Computed values

Formula & Symmetry & Theory & Screening parameter μ [Å⁻¹] \\
\hline
AlPO4 & Pnma & a fit to the RPA's screening (on r²SCAN's bands) & 1.48 \\